* Bi2Pd in Fm-3m: HSE06 hybrid DFT near-Fermi-level density of states (DOS, window half-width ≈ 0.2 eV) 0.296 states/eV per atom, average band velocity magnitude at E_F 9.864 10⁵ m/s
* NbMnRuIr in F-43m, No. 216: PET-OMat-S (machine-learned potential) ΔH_f -0.3 eV per atom
* FeB-type TiSi in Pnma, No. 62, -0.5% biaxial strain in the (001) plane: r2SCAN+D3(BJ) volume 14 Å^3/atom
* HfZrO4 in C2/m, No. 12, on the lattice of HfTiO4: rev-vdW-DF2 calculated energy gap 4.3 eV
* V4SiS8 in F-43m, No. 216, on the lattice of V4SiSe8: DFT (PBEsol) (remark: without LO-TO splitting) top zone-centre optical mode 444 cm-1
* Sc2GeSi2 in P4/mbm: SG4 ΔH_f -0.7 eV per atom
* LaYBi2O4Se2 in Amm2, No. 38: WC (remark: doubtful: it includes the strain energy of another functional's geometry) energy of mixing ΔE_mix (reference states: LaBiO2Se and YBiO2Se, both in space group I4mm) 2.272 meV atom⁻¹
* CdHgZn2S4 in Cm, +1.5% uniaxial strain along [010]: PBEsol+D3(BJ) calculated lowest direct bandgap 0.884 eV